Calculated properties

When wurtzite AlN with 16.7% Gd on the cation sublattice ((0001) thin film under +1% biaxial strain, one quasirandom Al₄₀Gd₈N₄₈ supercell) is calculated with DFT (PBEsol) (remark: the same calculation in r2SCAN+rVV10 missed its lab check), the electromechanical coupling kt² is 11.4 %.

When F on O's site next to interstitial H in monoclinic ZrO2 (P21/c) (charge +1, spin 1/2, on the O site with 3 Zr at a mean 2.09 Å, about C1 symmetry, nucleus: Zr with 7 O at 2.08 to 2.25 Å, 3.25 Å from the atom with the most spin) is calculated with r2SCAN on HSE06 geometries (remark: hardly checked against measurements for such a metal; this charge is never the stable one; much of the isotropic part may be the PAW potential's error; the isotropic part is numerically unsure by about 3 MHz; the orbital term is left out, and may be large; the isotropic part lacks core polarization; in a test radical the isotropic part was over 25% off the all-electron value), the isotropic ⁹¹Zr hyperfine coupling a is 21.7 MHz.

We ran DFT (PBEsol) on HfO₂ (polar orthorhombic Pca2₁) doped with Er on 6.25% of the cation sublattice and charge-balanced by vacancies on 1.56% of O sites ((111) thin film under -2% biaxial strain, one quasirandom Hf₃₀Er₂O₆₃ supercell) (remark: not checked against measurements) and found that its lattice constant a is 5.190 Å, its lattice constant b is 4.997 Å and its lattice constant c is 5.048 Å.

When C₂H₄(ads) → CH₂CH(ads) + H(ads) on Rh(111) at a CH precoverage of 4.0 nm⁻² (periodic surface cell of 1.01 square nanometres) is calculated with rev-vdW-DF2 (remark: not checked against measurements), the reaction energy (each species adsorbed separately) is -0.11 eV.

When an isolated pair of neutral Si and Ni atoms (lowest electronic state found, relative to the separate atoms) is calculated with scalar-relativistic LDA (remark: not checked against measurements), the interaction energy (1.1 Å apart) is 28.40 eV, the interaction energy (1.2 Å apart) is 16.17 eV, the interaction energy (1.3 Å apart) is 8.199 eV, the interaction energy (1.4 Å apart) is 3.026 eV, the interaction energy (1.5 Å apart) is -0.326 eV and the interaction energy (1.6 Å apart) is -2.456 eV.

When the gas-phase reaction e + TiF₃ → TiF₂ + F⁺ + 2e is calculated with r2SCAN-D4//ωB97X-D3(BJ) (remark: not checked against measurements), the thermochemical threshold energy at 0 K is 23.98 eV.

We ran DFT (PBEsol) on molybdenum cluster containing 5 atoms, supported on titanium(0001) (non-reacted adsorption configuration) (remark: the same calculation in r2SCAN+rVV10 missed its lab check; the program warned about an electronic state; the slab's magnetism may be an artefact) and found that its energy of the heaped or upright form less the flat-lying form is 0.73 eV.

When a gallium dopant on a germanium site (Ga_Ge) in zinc-blende Ge₀.₅Si₀.₅ (ordered structure, -1 charge state, defect concentration 1×10²⁰ cm⁻³, electron-phonon scattering neglected) is calculated with HSE06 (partly with r2SCAN force constants) + T-matrix and Boltzmann transport (remark: the same calculation in r2SCAN missed its lab check on dopants that give free carriers; the real, disordered material conducts heat much less well), the mean phonon-defect scattering rate from the mass change alone (0.5 THz) is 1.5e-05 ns⁻¹, the mean phonon-defect scattering rate from the mass change alone (1 THz) is 0.00026 ns⁻¹, the mean phonon-defect scattering rate from the mass change alone (1.5 THz) is 0.0015 ns⁻¹, the mean phonon-defect scattering rate from the mass change alone (2 THz) is 0.0066 ns⁻¹, the mean phonon-defect scattering rate from the mass change alone (3 THz) is 0.10 ns⁻¹ and the mean phonon-defect scattering rate from the mass change alone (4 THz) is 0.17 ns⁻¹.

When a tantalum interstitial defect (Taᵢ) in ordered In₀.₁₂₅Al₀.₈₇₅N (Cm) (chemically ordered alloy) is calculated with hybrid DFT (HSE06) (remark: this charge state isn't settled), the distance from the Ta atom to its nearest neighbour, N (charge +5) is 1.97 Å, the distance from the Ta atom to its nearest neighbour, N (charge +4) is 1.89 Å, the distance from the Ta atom to its nearest neighbour, N (charge +3) is 2.05 Å, the distance from the Ta atom to its nearest neighbour, N (charge +2) is 2.07 Å, the distance from the Ta atom to its nearest neighbour, N (charge +1) is 2.03 Å and the distance from the Ta atom to its nearest neighbour, N (charge 0) is 2.07 Å.

We ran DFT (PBEsol) on polar orthorhombic (Pca21) ZrO2 with Sr on 3.12% of the cation sites and compensating vacancies on 1.56% of the O sites ((001) film at 0% biaxial strain, one quasi-random Zr31SrO63 cell, single domain, axis 1 the long one and 3 along the polarization as counted from fluorite) (remark: not checked against measurements) and found that its elastic constant C44 is 78 GPa, its elastic constant C55 is 76 GPa and its elastic constant C66 is 108 GPa.

We ran DFT (r2SCAN) on wurtzite Al₀.₆₇Sc₀.₃₃N with 8.33% Lu on the cation sublattice (0 GPa, Al₂₈Sc₁₆Lu₄N₄₈ quasirandom supercell, single configuration) (remark: the same calculation in HSE06 missed its lab check) and found that its computed band gap (counting any defect levels) is 3.63 eV.

We ran r2SCAN+rVV10 on Sn-doped, O-deficient polar orthorhombic Pca2_1 HfO₂ with Sn on 3.12% of cation sites and uncompensated vacancies on 3.12% of O sites (zero stress, single Hf₃₁SnO₆₂ SQS cell, homogeneous polarization switching with polar and spacer layers interchanged) (remark: not checked against measurements) and found that its energy of the reversed state relative to the start, with the dopants left in place is 25.1 meV per formula unit and its spontaneous polarization (half the charge switched along c) is 50.0 μC/cm².

We ran r2SCAN+rVV10//rev-vdW-DF2 on the elementary step OBO* + * → BO* + O* on Ru(0001) (remark: the same calculation in rev-vdW-DF2 missed its lab check) and found that its activation barrier from the adsorbed reactant is 1.06 eV.

When an adlayer of Cp on Si-terminated C54-TiSi2(111) (periodic surface cell of 1.82 square nanometres) is calculated with rev-vdW-DF2 (remark: not checked against measurements; the surface itself rearranges; at best metastable in rev-vdW-DF2), the mean formation energy per adsorbate (5.5 per nm², against CH4(g) and H2(g)) is 6.18 eV.

When Ag-doped Σ5 (001) twist grain boundary in bcc Mo (0.99 nm² per solute atom) is calculated with DFT (PBEsol) (remark: only its sign in r2SCAN was checked against measurements), the Rice-Wang change in the work of separation per solute atom (negative if embrittling) (solute left where the cleavage finds it) is -1.63 eV.

When substitutional F at a site 4.7 Å below the Al(111) surface (fluorine relaxes away from the ideal site) is calculated with BEEF-vdW on rescaled rev-vdW-DF2 geometries (remark: the same calculation in rev-vdW-DF2 missed its lab check on pure metals), the substitution energy (F taken from gaseous HF minus ½ H2, Al returned to solid Al) is 0.36 eV.

We ran ωB97M-V/C-PCM//B3LYP-D4 on H₃O⁺-promoted hydrolysis of the Si–F bond of Si(OH)F₂-F in aqueous acid (extra explicit waters: 3, etchant: 1 M, mechanism: associative) (remark: this method missed its lab check; probably too high, as the hydronium must stay beside the bond) and found that its Gibbs energy barrier at 25 °C (largest rise from the reactants or any minimum reached first) is 95.2 kJ/mol and its log10 of the Eyring rate per bond in s⁻¹ (25 °C, 1 mol/L of etchant) is -3.9.

When gaseous Mo(MeCp)2 (name: bis(methylcyclopentadienyl)molybdenum) is calculated with binary-encounter-Bethe (BEB) theory on Hartree-Fock orbitals with an ωB97M-V threshold (remark: not checked against measurements; Hartree-Fock's electronic state may differ from DFT's), the electron-impact ionization rate coefficient (Maxwellian electrons, kT = 2 eV) is 2.3e-15 m³/s, the electron-impact ionization rate coefficient (Maxwellian electrons, kT = 3 eV) is 1.2e-14 m³/s, the electron-impact ionization rate coefficient (Maxwellian electrons, kT = 5 eV) is 5.7e-14 m³/s and the electron-impact ionization rate coefficient (Maxwellian electrons, kT = 10 eV) is 2.5e-13 m³/s.

When the aqueous Ge(OH)₂F-SiH₃ + HF₂⁻ reaction (Ge–Si cleavage, SiGe cluster model) (extra explicit waters: 3, etchant: 1 M, mechanism: associative) is calculated with ωB97M-V/C-PCM//B3LYP-D4 (remark: this method missed its lab check), the Gibbs energy of the reactant complex relative to the separated reactants (25 °C) is 11.8 kJ/mol, the Gibbs energy of the first transition state relative to the separated reactants (Ge-F forms and H transfer, 25 °C) is 26.3 kJ/mol, the Gibbs energy of the first intermediate relative to the separated reactants (adduct, 25 °C) is 1.9 kJ/mol, the Gibbs energy of the second transition state relative to the separated reactants (Ge-F forms and H transfer, 25 °C) is 54.0 kJ/mol, the Gibbs energy of the second intermediate relative to the separated reactants (adduct, 25 °C) is 19.0 kJ/mol and the Gibbs energy of the third transition state relative to the separated reactants (Ge-Si breaks, 25 °C) is 145.3 kJ/mol.

When CoW₃B₃ (Cmcm) (relaxed using the r2SCAN functional, a the shortest axis and c the longest) is calculated with r2SCAN + Boltzmann transport with a constant mean free path (remark: not checked against measurements), the transverse orbital magnetoresistance Δρ/ρ (averaged over three axes, with field times mean free path at 100 T nm) is 4.5 %, the transverse orbital magnetoresistance Δρ/ρ (averaged over three axes, with field times mean free path at 1000 T nm) is 95 %, the longitudinal orbital magnetoresistance Δρ/ρ (averaged over three axes, with field times mean free path at 100 T nm) is 2.3 % and the longitudinal orbital magnetoresistance Δρ/ρ (averaged over three axes, with field times mean free path at 1000 T nm) is 32 %.

When an O vacancy near the interface of amorphous Al₂O₃ on bixbyite In₂O₃(001) (2.4 Å into the bixbyite In2O3 from interface 1, total charge 0, reaction: the O vacancy + H2 → 2 H on its cations) is calculated with HISS (remark: one path at one site in one model; the products have a lower arrangement; not checked against measurements), the energy of the final state relative to the neutral site alone and H2 in the gas is 0.23 eV.

We ran RPBE//r2SCAN+rVV10 on the reaction H2S(g) → S(surface) + H2(g) on initially bare Ni(111), after adsorbing 4.8 S per nm² (0.62 nm² cell) (remark: r2SCAN+rVV10 missed its lab check; its electronic state is in doubt) and found that its mean reaction energy (from zero up to this coverage) is -1.44 eV.

When a lithium dopant on a gallium site (Li_Ga) in wurtzite GaN (charge 0, Cs but nearly C3v symmetry, local vibrational mode: the highest of 5, mainly a stretch of N-Li, in a phonon gap) is calculated with DFT (r2SCAN) (remark: its lab check passed, but had no case like this), the isotope shift of the harmonic wavenumber (⁶Li in place of ⁷Li at the defect's Li) is 6.4 cm-1 and the isotope shift of the harmonic wavenumber (¹⁵N in place of ¹⁴N at an N 1.99 Å from the defect's Li) is -8.8 cm-1.

We ran rev-vdW-DF2 on the reaction Mo(PF₃)₆(gas) + 2 SiH₄(gas) ⟶ MoSi₂(solid) + 6 PF₃(gas) + 4 H₂(gas) (remark: this method missed its lab check, putting depositions too far uphill) and found that its electronic reaction energy is 1.24 eV, its reaction free energy with each gas at 1 bar (200 °C) is -4.14 eV, its reaction free energy with each gas at 1 bar (300 °C) is -5.15 eV and its reaction free energy with each gas at 1 bar (400 °C) is -6.15 eV.